Calculated properties

Task: estimate the HSE06 result for Cu₅AgNi₂ (Pmm2, no. 25) (remark: doubtful: it includes the strain energy of another functional's geometry).
Answer: enthalpy of formation 0.13 eV atom⁻¹

Task: estimate the r2SCAN+rVV10 result for Mn₂Y₃Ge₇ (Cmmm, no. 65) (remark: doubtful: it includes the strain energy of another functional's geometry).
Answer: enthalpy of formation -0.48 eV atom⁻¹

Q: What does optB88-vdW give for Al₆Cu₅Rh (Cmmm, no. 65) (remark: doubtful: it includes the strain energy of another functional's geometry)?
A: The enthalpy of formation is -0.32 eV atom⁻¹.

Task: estimate the r²SCAN result for Ir₃CuAg₂Ni (Cm, no. 8).
Answer: enthalpy of formation 0.37 eV atom⁻¹